Calculated properties

With optB88-vdW, we obtain for the (001) surface of Sr₃SeTe₂ (Immm) (13.8 Å film) a calculated bandgap energy of 1.8 eV.
Calculations on the (010) surface of Sr3In4Al2 (C2/m) (7.3 Å film) with r2SCAN+D3(BJ)-ATM yield a surface energy σ of 0.9 J/m^2.
Calculations on a neutral vacant vanadium site in VCrMnSi (vanadium chromium manganese silicide) (F4̄3m) (32-atom cell, from the pure elements) with r2SCAN (remark: doubtful) yield an E_form of 1.7 eV.
Calculations on the (010) surface of Ca2RhGeSn (C2/m) (8.8 Å film) with PBEsol yield a calculated bandgap energy of 0.0 eV.